Computed values

We ran DD-r2SCANH with spin-orbit coupling on orthorhombic Ca3AlAs3 (Pnma, orthorhombic) and found that its Eg^dir − Eg (DD-r2SCANH) is 0.00 eV.
When SrFe6Sb (P4/nmm) is calculated with DFT (r2SCAN), the mass density is 6.15 g cm⁻³, the energy relative to the most stable decomposition products is 245 meV atom⁻¹, the cohesive energy Ec is 4.09 eV atom⁻¹ and the density of states at the Fermi energy is 0.69 per eV per atom.
We ran DFT (r2SCAN) on trigonal Nb3Fe8Zn (P3m1, trigonal) and found that its min. plasma freq. over all directions is 1.38 eV, its ħω_p (largest principal component) is 1.56 eV, its ωp,a is 1.56 eV, its plasma frequency ωp along b is 1.56 eV, its intraband plasma frequency for c-axis polarisation is 1.38 eV and its square root of the Fermi-surface average of v_F² is 1.28 10⁵ m/s.
When tetragonal Ba4As2Te (I-42d, tetragonal) is calculated with r2SCAN+rVV10, the E_f is -1.6 eV atom⁻¹.